Relaxed structures from a DFT study of a free-standing (100) film of 6 cation layers cut from polar orthorhombic (Pca21) Hf0.5Zr0.5O2; polar axis c, Hf and Zr in alternate planes, 1×2 cell, bare, doped with 1 Zn for Hf and 1 O vacancy per 51 Å² cell

They can include metastable forms, forms that only their symmetry keeps from distorting, and reference structures, such as a clean host or a free molecule. Many lattices were held, and may come from another functional. Learned potentials proposed many of the starting structures, and made any amorphous part.

A film (11 Hf, 47 O, 1 Zn and 12 Zr atoms), relaxed in r2SCAN+rVV10:
71
Lattice="5.0387 0 0 0 10.1229 0 0 0 29.3" pbc="T T F"
O 2.468 2.372 7.009
O 2.475 7.446 7.028
O 5.01 0.026 7.178
O 5.016 5.098 7.172
Zr 1.272 3.685 7.907
Zr 1.269 8.749 7.921
Hf 3.711 1.209 8.129
Hf 3.72 6.27 8.135
O 4.814 2.751 8.789
O 4.824 7.81 8.816
O 2.402 4.943 9.041
O 2.394 10.008 9.061
O 2.404 2.406 9.608
O 2.413 7.468 9.636
O 4.788 0.303 9.903
O 4.794 5.361 9.896
Zr 3.713 3.689 10.536
Zr 3.718 8.755 10.55
Hf 1.318 1.165 10.831
Hf 1.305 6.23 10.84
O 0.297 2.872 11.421
O 0.286 7.934 11.454
O 2.65 4.959 11.809
O 2.658 10.019 11.832
O 2.675 2.411 12.182
O 2.662 7.479 12.231
O 0.278 0.372 12.58
O 0.266 5.431 12.569
Zr 1.318 3.677 13.169
Zr 1.314 8.739 13.201
Hf 3.677 1.143 13.484
Hf 3.691 6.212 13.503
O 4.697 2.896 14.049
O 4.726 7.947 14.108
O 2.356 4.95 14.481
O 2.339 10.006 14.507
O 2.315 2.406 14.774
O 2.36 7.456 14.88
O 4.711 0.352 15.229
O 4.749 5.458 15.222
Zr 3.68 3.701 15.783
Zr 3.734 8.694 15.877
Hf 1.331 1.106 16.073
Hf 1.301 6.248 16.204
O 0.224 2.794 16.695
O 0.339 7.983 16.819
O 2.64 4.956 17.12
O 2.688 10.019 17.114
O 2.641 2.419 17.341
O 2.723 7.476 17.609
O 0.206 5.3 17.813
O 0.392 0.394 17.907
Zr 1.266 3.598 18.41
Hf 3.695 1.205 18.592
Zr 1.455 8.893 18.669
Hf 3.68 6.094 18.801
O 4.751 2.725 19.403
O 0.087 7.509 19.496
O 2.27 4.895 19.655
O 3.065 9.78 19.658
O 2.289 2.281 19.991
O 2.656 7.323 20.389
O 4.684 5.128 20.537
O 0.597 9.842 20.492
Zn 0.797 1.556 20.999
Zr 4.242 8.532 21.016
Zr 3.49 3.579 21.181
Hf 1.279 6.041 21.251
O 4.568 2.31 22.139
O 2.241 4.706 22.291
O 0.228 7.423 22.258

A film (11 Hf, 47 O, 1 Zn and 12 Zr atoms), relaxed in r2SCAN+rVV10:
71
Lattice="5.0387 0 0 0 10.1229 0 0 0 29.3" pbc="T T F"
O 2.481 2.372 6.994
O 2.481 7.438 7.015
O 5.023 0.024 7.158
O 5.025 5.092 7.165
Zr 1.285 3.682 7.896
Zr 1.278 8.747 7.906
Hf 3.724 1.206 8.11
Hf 3.727 6.266 8.125
O 4.829 2.745 8.775
O 4.831 7.807 8.794
O 2.408 4.941 9.04
O 2.406 10.006 9.043
O 2.422 2.404 9.59
O 2.423 7.464 9.622
O 4.802 0.296 9.878
O 4.801 5.36 9.889
Zr 3.731 3.681 10.524
Zr 3.735 8.747 10.532
Hf 1.336 1.155 10.807
Hf 1.325 6.218 10.829
O 0.314 2.863 11.402
O 0.302 7.924 11.429
O 2.67 4.947 11.81
O 2.676 10.008 11.811
O 2.688 2.402 12.162
O 2.671 7.463 12.218
O 0.297 0.357 12.542
O 0.284 5.421 12.56
Zr 1.335 3.665 13.158
Zr 1.319 8.724 13.178
Hf 3.7 1.128 13.452
Hf 3.696 6.188 13.492
O 4.72 2.877 14.025
O 4.724 7.929 14.069
O 2.357 4.931 14.494
O 2.36 9.991 14.482
O 2.36 2.388 14.759
O 2.36 7.439 14.867
O 4.742 0.329 15.167
O 4.748 5.428 15.208
Zr 3.715 3.658 15.79
Zr 3.735 8.694 15.83
Hf 1.36 1.095 16.041
Hf 1.322 6.182 16.181
O 0.329 2.828 16.628
O 0.31 7.917 16.76
O 2.661 4.899 17.124
O 2.673 9.971 17.111
O 2.715 2.335 17.389
O 2.679 7.426 17.598
O 0.303 0.347 17.75
O 0.224 5.271 17.814
Zr 1.29 3.537 18.396
Zr 1.34 8.858 18.518
Hf 3.695 1.066 18.73
Hf 3.664 6.042 18.779
O 4.741 2.705 19.374
O 0.041 7.522 19.455
O 2.248 4.853 19.659
O 2.75 9.709 19.709
O 2.302 2.24 20.046
O 0.15 10.078 20.252
O 2.668 7.232 20.402
O 4.659 5.136 20.541
Zn 0.769 1.624 21.015
Zr 4.151 8.521 20.955
Zr 3.472 3.59 21.195
Hf 1.257 6.033 21.25
O 4.578 2.376 22.186
O 0.266 7.528 22.186
O 2.22 4.716 22.306

A film (11 Hf, 47 O, 1 Zn and 12 Zr atoms), relaxed in r2SCAN+rVV10:
71
Lattice="5.0387 0 0 0 10.1229 0 0 0 29.3" pbc="T T F"
O 2.501 2.351 7.001
O 2.5 7.41 6.994
O 0.006 0.006 7.158
O 0.006 5.065 7.157
Zr 1.301 3.659 7.897
Zr 1.302 8.719 7.893
Hf 3.745 1.181 8.114
Hf 3.744 6.243 8.111
O 4.848 2.724 8.782
O 4.845 7.787 8.775
O 2.425 4.919 9.038
O 2.425 9.979 9.034
O 2.44 2.379 9.604
O 2.437 7.441 9.594
O 4.817 0.278 9.882
O 4.818 5.339 9.881
Zr 3.75 3.661 10.523
Zr 3.747 8.722 10.52
Hf 1.344 1.136 10.817
Hf 1.351 6.195 10.812
O 0.329 2.849 11.413
O 0.329 7.906 11.404
O 2.695 4.926 11.81
O 2.688 9.987 11.808
O 2.698 2.382 12.189
O 2.701 7.442 12.172
O 0.305 0.344 12.553
O 0.316 5.407 12.553
Zr 1.349 3.643 13.168
Zr 1.345 8.705 13.158
Hf 3.71 1.107 13.475
Hf 3.717 6.174 13.464
O 4.739 2.858 14.043
O 4.726 7.931 14.03
O 2.38 4.912 14.488
O 2.366 9.974 14.49
O 2.377 2.361 14.818
O 2.366 7.428 14.779
O 4.754 0.351 15.197
O 4.763 5.396 15.192
Zr 3.755 3.623 15.804
Zr 3.724 8.697 15.795
Hf 1.339 1.104 16.132
Hf 1.376 6.145 16.087
O 0.365 2.867 16.701
O 0.339 7.888 16.652
O 2.723 4.91 17.111
O 2.682 9.963 17.117
O 2.725 7.403 17.418
O 2.739 2.368 17.501
O 0.259 0.257 17.805
O 0.346 5.402 17.841
Zr 1.31 8.623 18.41
Zr 1.435 3.725 18.463
Hf 3.682 1.005 18.745
Hf 3.725 6.164 18.788
O 4.999 2.602 19.393
O 4.736 7.863 19.389
O 2.64 4.744 19.72
O 2.242 9.979 19.651
O 2.318 7.382 20.101
O 2.573 2.286 20.254
O 4.982 5.236 20.44
O 4.64 0.203 20.517
Zr 4.087 3.557 20.924
Zn 0.775 6.834 21.089
Hf 1.242 1.081 21.22
Zr 3.469 8.774 21.215
O 0.235 2.571 22.138
O 4.659 7.708 22.255
O 2.242 9.951 22.306

A film (11 Hf, 47 O, 1 Zn and 12 Zr atoms), relaxed in r2SCAN+rVV10:
71
Lattice="5.0387 0 0 0 10.1229 0 0 0 29.3" pbc="T T F"
O 2.534 2.364 7.039
O 2.547 7.446 7.016
O 0.029 5.056 7.115
O 0.031 10.12 7.164
Zr 1.318 3.683 7.909
Zr 1.338 8.742 7.923
Hf 3.785 1.188 8.13
Hf 3.793 6.247 8.093
O 4.914 2.695 8.83
O 4.931 7.742 8.829
O 2.478 4.937 8.999
O 2.483 9.991 9.047
O 2.507 7.452 9.624
O 2.497 2.388 9.66
O 4.902 5.268 9.798
O 4.901 0.227 9.863
Zr 3.815 3.672 10.563
Zr 3.807 8.732 10.56
Hf 1.376 1.135 10.829
Hf 1.361 6.194 10.764
O 0.307 2.74 11.507
O 0.328 7.82 11.484
O 2.663 4.935 11.736
O 2.693 9.998 11.802
O 2.741 2.408 12.248
O 2.762 7.47 12.201
O 0.215 5.243 12.413
O 0.242 0.192 12.528
Zr 1.388 3.685 13.182
Zr 1.411 8.709 13.18
Hf 3.789 6.193 13.439
Hf 3.77 1.124 13.503
O 0.08 2.516 14.238
O 0.1 7.551 14.195
O 2.335 5.096 14.372
O 2.278 0.018 14.468
O 2.582 2.548 14.82
O 2.569 7.592 14.82
O 4.801 5.152 15.058
O 4.653 0.202 15.257
Hf 1.173 1.454 15.841
Hf 1.155 6.446 15.797
Zr 3.607 3.864 16.073
Zr 3.362 9.034 16.146
O 4.934 2.535 16.944
O 2.229 5.081 16.947
O 4.753 7.554 16.881
O 1.721 10.022 17.051
O 2.187 7.546 17.399
O 2.362 2.498 17.458
O 4.708 4.906 17.744
O 4.094 9.731 18.008
Zn 3.716 1.452 18.367
Hf 3.437 6.308 18.434
Zr 0.785 8.724 18.432
Zr 1.055 3.653 18.633
O 2.371 5.032 19.528
O 4.887 7.248 19.525
O 4.932 2.249 19.625
O 2.391 7.621 20.074
O 2.313 2.523 20.277
O 0.327 9.737 20.262
O 0.026 4.745 20.442
Hf 1.055 1.269 21.149
Hf 1.243 6.183 21.094
Zr 3.878 8.615 21.097
Zr 3.677 3.642 21.292
O 2.671 0.008 21.643
O 2.508 5.048 22.148
O 0.008 7.402 22.144
O 4.903 2.369 22.284

A film (11 Hf, 47 O, 1 Zn and 12 Zr atoms), relaxed in r2SCAN+rVV10:
71
Lattice="5.0387 0 0 0 10.1229 0 0 0 29.2" pbc="T T F"
O 2.452 2.437 7.005
O 2.459 7.514 7.004
O 4.99 5.143 7.125
O 4.986 0.08 7.152
Zr 1.243 3.749 7.891
Zr 1.247 8.81 7.903
Hf 3.696 1.266 8.11
Hf 3.705 6.325 8.094
O 4.811 2.789 8.802
O 4.821 7.842 8.813
O 2.393 5.004 8.988
O 2.387 10.067 9.023
O 2.389 2.468 9.615
O 2.391 7.533 9.611
O 4.795 5.379 9.83
O 4.795 0.331 9.868
Zr 3.703 3.751 10.523
Zr 3.685 8.821 10.535
Hf 1.288 1.226 10.82
Hf 1.263 6.299 10.792
O 0.241 2.887 11.478
O 0.198 7.938 11.483
O 2.59 5.022 11.733
O 2.623 10.086 11.782
O 2.674 2.499 12.196
O 2.591 7.537 12.209
O 0.227 0.364 12.538
O 0.183 5.442 12.489
Zr 1.327 3.791 13.15
Zr 1.247 8.772 13.214
Hf 3.695 1.202 13.452
Hf 3.687 6.336 13.473
O 4.996 2.7 14.24
O 4.653 8.008 14.174
O 2.282 0.029 14.398
O 2.341 5.094 14.412
O 2.503 2.579 14.736
O 2.226 7.595 14.862
O 4.785 5.334 15.054
O 4.594 0.386 15.276
Hf 1.25 1.401 15.83
Zr 3.782 3.737 15.889
Zr 3.502 8.92 15.989
Hf 1.272 6.204 16.058
O 0.111 2.648 16.928
O 4.897 7.556 16.859
O 1.845 9.953 16.933
O 2.621 5 16.99
O 2.578 2.407 17.345
O 2.372 7.476 17.483
O 0.164 5.084 17.669
O 4.215 9.716 17.91
Zr 0.91 8.755 18.333
Zn 3.89 1.421 18.394
Hf 3.725 6.279 18.458
Zr 1.354 3.619 18.57
O 0.221 2.184 19.533
O 2.745 4.89 19.523
O 0.166 7.228 19.52
O 2.665 2.363 20.154
O 2.767 7.429 20.184
O 0.565 9.69 20.202
O 0.338 4.669 20.367
Hf 1.371 1.176 21.081
Hf 1.559 6.063 21.111
Zr 4.199 8.504 21.127
Zr 3.978 3.546 21.199
O 2.937 10.018 21.622
O 2.794 4.87 22.138
O 0.175 2.283 22.196
O 0.343 7.289 22.164

A film (11 Hf, 47 O, 1 Zn and 12 Zr atoms), relaxed in r2SCAN+rVV10:
71
Lattice="5.0387 0 0 0 10.1229 0 0 0 29.2" pbc="T T F"
O 2.417 2.464 7.014
O 2.399 7.505 6.991
O 4.952 0.108 7.146
O 4.939 5.152 7.151
Zr 1.203 3.765 7.904
Zr 1.204 8.821 7.889
Hf 3.66 1.281 8.114
Hf 3.644 6.339 8.105
O 4.774 2.809 8.81
O 4.751 7.876 8.768
O 2.327 5.021 9.043
O 2.343 10.079 9.014
O 2.361 2.479 9.625
O 2.339 7.542 9.591
O 4.744 0.354 9.864
O 4.729 5.422 9.866
Zr 3.668 3.758 10.54
Zr 3.648 8.823 10.515
Hf 1.247 1.234 10.815
Hf 1.251 6.288 10.803
O 0.213 7.979 11.409
O 0.218 2.917 11.461
O 2.595 5.024 11.808
O 2.581 10.086 11.78
O 2.609 2.484 12.222
O 2.592 7.547 12.169
O 0.195 0.423 12.531
O 0.205 5.458 12.521
Zr 1.24 8.806 13.149
Zr 1.253 3.727 13.2
Hf 3.614 6.25 13.424
Hf 3.646 1.226 13.502
O 4.659 7.963 14.037
O 4.694 2.917 14.163
O 2.307 10.067 14.446
O 2.297 5.008 14.493
O 2.256 7.513 14.785
O 2.294 2.478 14.858
O 4.725 0.317 15.144
O 4.675 5.477 15.104
Zr 3.668 8.719 15.785
Zr 3.674 3.827 15.899
Hf 1.306 1.105 16.065
Hf 1.259 6.236 16.093
O 0.153 7.812 16.811
O 0.003 2.581 16.896
O 2.679 10.037 17.022
O 2.37 4.897 17.146
O 2.497 2.409 17.432
O 2.578 7.481 17.422
O 4.927 5.046 17.538
O 0.284 0.149 17.756
Zn 4.013 6.565 18.283
Zr 1.119 3.68 18.379
Hf 3.784 1.236 18.454
Zr 1.402 8.769 18.594
O 0.091 2.317 19.544
O 0.144 7.414 19.536
O 2.724 10.104 19.575
O 2.649 2.613 20.081
O 0.449 4.779 20.152
O 2.558 7.638 20.252
O 0.298 9.899 20.417
Hf 1.502 1.197 21.105
Zr 4.125 3.607 21.107
Hf 1.262 6.391 21.074
Zr 3.906 8.804 21.242
O 2.836 5.099 21.583
O 2.763 0.066 22.164
O 0.286 2.418 22.159
O 0.077 7.484 22.209

A film (11 Hf, 47 O, 1 Zn and 12 Zr atoms), relaxed in r2SCAN+rVV10:
71
Lattice="5.0387 0 0 0 10.1229 0 0 0 29.3" pbc="T T F"
O 2.529 2.47 7.03
O 2.539 7.532 6.994
O 0.021 0.092 7.142
O 0.018 5.145 7.096
Zr 1.306 3.782 7.9
Zr 1.328 8.833 7.896
Hf 3.779 1.281 8.111
Hf 3.786 6.339 8.075
O 4.911 2.781 8.826
O 4.925 7.832 8.806
O 2.467 5.035 8.987
O 2.475 10.085 9.012
O 2.492 7.556 9.599
O 2.488 2.478 9.652
O 4.894 0.318 9.847
O 4.895 5.351 9.782
Zr 3.805 3.757 10.544
Zr 3.779 8.836 10.537
Hf 1.36 6.291 10.74
Hf 1.36 1.234 10.826
O 0.3 2.855 11.52
O 0.258 7.886 11.476
O 2.676 5.03 11.716
O 2.679 10.084 11.769
O 2.665 7.536 12.189
O 2.732 2.502 12.257
O 0.264 5.39 12.402
O 0.252 0.306 12.504
Zr 1.383 3.801 13.189
Zr 1.323 8.765 13.198
Hf 3.794 6.315 13.384
Hf 3.76 1.181 13.475
O 4.763 7.931 14.158
O 0.089 2.608 14.278
O 2.326 0.025 14.377
O 2.536 5.054 14.374
O 2.614 2.544 14.831
O 2.33 7.56 14.836
O 5.013 5.21 14.913
O 4.681 0.279 15.258
Hf 1.288 1.372 15.835
Zr 3.899 3.795 15.873
Hf 1.377 6.186 16.027
Zr 3.633 8.807 15.98
O 5.035 7.493 16.804
O 2.742 5.018 16.933
O 1.991 9.922 16.901
O 4.974 2.434 16.979
O 2.353 2.381 17.476
O 0.177 4.938 17.539
O 2.514 7.414 17.491
O 4.32 9.594 17.961
Zn 3.706 1.235 18.159
Zr 1.096 8.725 18.322
Hf 3.756 6.088 18.517
Zr 1.057 3.411 18.686
O 0.224 7.201 19.411
O 2.434 4.818 19.451
O 4.614 2.179 19.624
O 4.94 4.789 20.191
O 2.808 7.309 20.185
O 0.969 9.627 20.157
O 2.009 2.419 20.433
Hf 1.36 6.056 20.963
Zr 4.338 8.442 20.968
Hf 0.458 1.282 21.179
Zr 3.478 3.667 21.166
O 3.97 0.063 21.73
O 0.311 7.285 22.12
O 2.435 4.971 22.176
O 4.73 2.693 22.306

A film (11 Hf, 47 O, 1 Zn and 12 Zr atoms), relaxed in r2SCAN+rVV10:
71
Lattice="5.0387 0 0 0 10.1229 0 0 0 29.3" pbc="T T F"
O 2.719 2.27 7.007
O 2.726 7.337 6.993
O 0.216 4.958 7.103
O 0.214 10.023 7.125
Zr 1.506 3.584 7.888
Zr 1.516 8.644 7.887
Hf 3.967 1.088 8.095
Hf 3.973 6.149 8.077
O 0.059 2.594 8.796
O 0.07 7.65 8.789
O 2.663 4.832 8.996
O 2.661 9.89 9.013
O 2.686 2.282 9.625
O 2.699 7.343 9.606
O 0.04 0.125 9.821
O 0.048 5.174 9.79
Zr 4.004 3.566 10.536
Zr 4.002 8.627 10.537
Hf 1.559 1.024 10.782
Hf 1.562 6.082 10.75
O 0.533 7.717 11.428
O 0.512 2.642 11.456
O 2.859 4.822 11.743
O 2.862 9.886 11.766
O 2.937 2.293 12.205
O 2.961 7.356 12.187
O 0.404 5.125 12.416
O 0.395 0.067 12.479
Zr 1.581 3.559 13.145
Zr 1.595 8.604 13.141
Hf 3.965 6.064 13.434
Hf 3.926 0.999 13.471
O 0.309 7.408 14.111
O 0.26 2.388 14.159
O 2.494 4.975 14.402
O 2.417 10.045 14.43
O 2.749 2.442 14.789
O 2.773 7.499 14.81
O 4.928 5.081 15.116
O 4.793 0.093 15.231
Hf 1.293 1.357 15.767
Hf 1.326 6.394 15.787
Zr 3.637 3.842 16.076
Zr 3.557 8.901 16.159
O 0.055 7.645 16.747
O 4.949 2.386 16.881
O 2.197 4.947 17.021
O 1.893 9.955 17.004
O 2.351 2.41 17.408
O 2.475 7.415 17.427
O 4.647 4.765 17.777
Zn 3.683 1.27 18.187
O 4.167 9.577 18.153
Zr 1.067 8.674 18.424
Zr 0.996 3.449 18.552
Hf 3.409 6.054 18.67
O 4.931 7.28 19.363
O 4.445 2.412 19.56
O 1.978 4.965 19.588
O 2.386 7.532 20.091
O 0.77 9.776 20.164
O 1.816 2.529 20.366
O 4.428 5.113 20.451
Zr 3.993 8.703 20.775
Hf 0.214 1.464 21.108
Hf 0.955 6.256 21.058
Zr 3.127 3.832 21.301
O 3.619 0.324 21.503
O 4.939 7.609 22.056
O 4.484 2.831 22.307
O 2.008 5.124 22.27

A film (11 Hf, 47 O, 1 Zn and 12 Zr atoms), relaxed in r2SCAN+rVV10:
71
Lattice="5.0387 0 0 0 10.1229 0 0 0 29.3" pbc="T T F"
O 2.447 2.327 6.981
O 2.435 7.358 6.988
O 4.974 5.01 7.143
O 4.98 10.081 7.101
Zr 1.238 3.619 7.888
Zr 1.231 8.683 7.862
Hf 3.691 1.135 8.073
Hf 3.683 6.196 8.099
O 4.807 2.655 8.787
O 4.795 7.73 8.76
O 2.368 4.876 9.029
O 2.377 9.935 8.971
O 2.385 2.336 9.585
O 2.388 7.395 9.6
O 4.778 0.199 9.81
O 4.774 5.271 9.863
Zr 3.681 3.62 10.517
Zr 3.699 8.681 10.501
Hf 1.261 1.099 10.77
Hf 1.294 6.144 10.801
O 0.226 2.77 11.442
O 0.248 7.82 11.404
O 2.597 9.949 11.723
O 2.62 4.877 11.799
O 2.609 2.352 12.172
O 2.641 7.39 12.202
O 0.191 0.229 12.457
O 0.234 5.336 12.537
Zr 1.265 8.65 13.141
Zr 1.274 3.616 13.175
Hf 3.645 1.05 13.389
Hf 3.685 6.14 13.492
O 4.717 2.722 14.096
O 4.712 7.825 14.092
O 2.305 9.952 14.354
O 2.372 4.872 14.489
O 2.271 2.342 14.773
O 2.312 7.404 14.833
O 4.691 0.229 15.081
O 4.823 5.219 15.189
Zr 3.659 3.54 15.782
Zr 3.632 8.709 15.816
Hf 1.204 1.093 16.032
Hf 1.347 6.107 16.137
O 4.999 7.542 16.82
O 0.064 2.616 16.901
O 2.372 9.877 16.904
O 2.877 4.962 17.102
O 2.612 2.328 17.408
O 2.468 7.492 17.47
O 0.004 0.108 17.646
O 0.576 5.356 17.97
Zn 1.382 3.632 18.189
Hf 3.904 6.308 18.348
Zr 1.318 8.906 18.518
Zr 3.996 1.501 18.703
O 4.789 7.825 19.417
O 2.594 0.112 19.467
O 0.432 2.722 19.641
O 4.048 5.449 20.185
O 2.211 7.706 20.219
O 0.065 0.142 20.278
O 3.02 2.518 20.407
Hf 0.653 6.61 20.946
Hf 1.544 1.276 21.11
Zr 3.656 8.998 21.057
Zr 4.57 3.653 21.243
O 1.083 4.873 21.708
O 2.559 0.003 22.195
O 4.74 7.743 22.162
O 0.348 2.246 22.319

A film (11 Hf, 47 O, 1 Zn and 12 Zr atoms), relaxed in r2SCAN+rVV10:
71
Lattice="5.0387 0 0 0 10.1229 0 0 0 29.3" pbc="T T F"
O 2.625 2.345 7.031
O 2.627 7.396 7.013
O 0.118 5.04 7.162
O 0.128 10.112 7.17
Zr 1.407 3.644 7.922
Zr 1.422 8.702 7.909
Hf 3.873 1.167 8.128
Hf 3.868 6.224 8.121
O 4.972 2.697 8.843
O 4.982 7.751 8.822
O 2.553 4.903 9.025
O 2.574 9.955 9.004
O 2.538 2.37 9.639
O 2.55 7.432 9.619
O 4.964 0.239 9.897
O 4.953 5.293 9.876
Zr 3.855 8.722 10.532
Zr 3.831 3.667 10.557
Hf 1.432 6.204 10.822
Hf 1.433 1.155 10.853
O 0.355 2.796 11.528
O 0.396 7.876 11.502
O 2.771 10.001 11.749
O 2.761 4.939 11.778
O 2.776 2.404 12.232
O 2.832 7.477 12.205
O 0.386 5.381 12.529
O 0.403 0.323 12.625
Zr 1.408 3.646 13.206
Zr 1.51 8.738 13.181
Hf 3.863 1.191 13.534
Hf 3.894 6.261 13.484
O 4.817 2.892 14.238
O 0.069 7.805 14.297
O 2.488 5.001 14.405
O 2.608 9.961 14.402
O 2.363 2.458 14.817
O 2.633 7.522 14.849
O 4.858 5.316 15.111
O 4.793 0.457 15.33
Zn 1.5 1.025 15.785
Zr 3.622 3.791 15.802
Hf 1.345 6.384 15.867
Zr 3.803 8.94 16.042
O 5.021 7.393 16.944
O 2.364 5.01 16.974
O 2.345 10.018 17.107
O 2.786 2.549 17.503
O 4.853 4.517 17.538
O 2.527 7.457 17.548
O 4.728 9.764 17.824
Hf 3.839 6.083 18.403
Zr 1.394 3.703 18.563
Zr 1.218 8.658 18.572
Hf 3.559 1.026 18.664
O 0.178 2.166 19.108
O 4.941 7.366 19.493
O 2.455 5.125 19.566
O 2.136 0.009 19.682
O 2.48 2.553 20.234
O 4.945 4.922 20.189
O 2.26 7.7 20.382
O 4.594 0.065 20.479
Hf 1.008 1.32 21.081
Hf 0.951 6.404 21.16
Zr 3.497 3.978 21.255
Zr 3.385 8.963 21.444
O 4.866 2.669 21.968
O 2.229 5.191 22.187
O 4.73 7.574 22.164
O 2.119 0.137 22.287

A film (11 Hf, 47 O, 1 Zn and 12 Zr atoms), relaxed in r2SCAN+rVV10:
71
Lattice="5.0387 0 0 0 10.1229 0 0 0 29.3" pbc="T T F"
O 2.445 2.218 7.035
O 2.447 7.262 7.014
O 4.988 4.924 7.192
O 4.993 9.997 7.192
Zr 1.239 3.517 7.935
Zr 1.251 8.574 7.913
Hf 3.687 1.043 8.145
Hf 3.685 6.103 8.141
O 4.78 2.591 8.829
O 4.787 7.651 8.802
O 2.381 9.829 9.04
O 2.368 4.777 9.071
O 2.363 2.237 9.637
O 2.377 7.302 9.612
O 4.757 0.152 9.923
O 4.759 5.204 9.916
Zr 3.688 8.589 10.537
Zr 3.674 3.525 10.555
Hf 1.284 6.068 10.839
Hf 1.257 1.026 10.872
O 0.288 7.792 11.426
O 0.248 2.729 11.475
O 2.64 4.81 11.844
O 2.611 9.87 11.815
O 2.633 2.275 12.215
O 2.697 7.332 12.18
O 0.233 0.234 12.635
O 0.269 5.296 12.585
Zr 1.285 3.517 13.217
Zr 1.344 8.602 13.155
Hf 3.614 1.013 13.548
Hf 3.654 6.026 13.478
O 4.661 2.773 14.139
O 4.74 7.778 14.092
O 2.328 4.801 14.507
O 2.339 9.79 14.493
O 2.262 2.274 14.82
O 2.347 7.299 14.764
O 4.73 5.309 15.225
O 4.529 0.308 15.315
Zr 3.775 8.6 15.674
Zr 3.628 3.54 15.831
Zn 1.065 1.273 15.953
Hf 1.281 6.147 16.102
O 0.335 7.878 16.755
O 0.138 2.835 17.011
O 2.703 4.995 17.097
O 2.762 7.643 17.419
O 2.719 2.408 17.507
O 0.568 0.335 17.667
O 0.311 5.401 17.872
Zr 1.477 3.745 18.484
Zr 1.357 8.819 18.475
Hf 4.16 1.429 18.562
Hf 3.777 6.314 18.697
O 2.978 9.984 19.019
O 4.994 7.774 19.473
O 0.1 2.791 19.684
O 2.432 5.142 19.673
O 2.597 2.593 20.234
O 2.496 7.685 20.186
O 0.179 0.241 20.25
O 4.815 5.393 20.498
Zr 3.825 9.052 21.001
Hf 1.225 6.511 21.239
Hf 1.193 1.59 21.27
Zr 3.676 4 21.324
O 2.564 0.232 21.889
O 0.027 7.876 22.088
O 4.981 2.768 22.286
O 2.371 5.213 22.266

A film (11 Hf, 47 O, 1 Zn and 12 Zr atoms), relaxed in r2SCAN+rVV10:
71
Lattice="5.0387 0 0 0 10.1229 0 0 0 29.3" pbc="T T F"
O 4.838 0.599 7.015
O 4.885 5.755 6.988
O 2.326 2.953 7.15
O 2.358 8.062 7.249
Zr 1.113 4.463 7.836
Zr 1.084 9.51 7.925
Hf 3.628 1.796 8.122
Hf 3.671 6.864 8.165
O 4.881 3.242 8.696
O 4.918 8.284 8.866
O 2.555 5.339 8.966
O 2.512 0.287 9.091
O 5.038 0.63 9.644
O 0.043 5.683 9.609
O 2.679 2.685 9.88
O 2.687 7.738 10.02
Zr 3.952 4.185 10.477
Zr 3.918 9.299 10.579
Hf 1.437 1.449 10.867
Hf 1.365 6.553 10.916
O 0.2 2.953 11.401
O 0.037 7.969 11.58
O 2.557 5.077 11.736
O 2.442 10.021 11.884
O 0.025 5.316 12.18
O 4.971 0.329 12.276
O 2.39 2.382 12.534
O 2.106 7.327 12.866
Zr 1.106 3.844 13.225
Zr 0.97 8.953 13.324
Hf 3.677 6.125 13.39
Hf 3.551 1.116 13.589
O 4.797 2.665 14.097
O 4.463 7.797 14.22
O 2.498 4.872 14.417
O 2.462 9.756 14.593
O 4.97 5.109 14.798
O 5.021 0.105 14.949
O 2.53 2.223 15.129
Zr 3.854 3.691 15.872
Zn 1.235 5.852 16.066
Zr 4.092 8.692 16.087
Hf 1.433 0.948 16.204
O 0.805 7.689 16.449
O 0.106 2.354 16.802
O 2.496 4.759 17.084
O 2.735 9.847 17.173
O 4.968 4.759 17.479
O 3.177 7.362 17.477
O 0.148 9.825 17.667
O 2.559 2.132 17.77
Zr 1.524 8.326 18.366
Zr 1.173 3.439 18.458
Hf 3.704 5.785 18.654
Hf 3.728 0.804 18.807
O 0.322 6.945 19.179
O 0.183 2.018 19.494
O 2.39 4.579 19.653
O 2.333 9.7 19.693
O 4.878 4.665 20.227
O 2.674 7.142 20.155
O 2.697 2.003 20.486
O 4.768 9.826 20.459
Hf 1.184 5.983 21.023
Hf 1.138 0.95 21.227
Zr 3.531 8.584 21.348
Zr 3.636 3.522 21.361
O 4.998 7.254 21.944
O 0.025 2.312 22.178
O 2.381 4.842 22.201
O 2.26 9.759 22.312
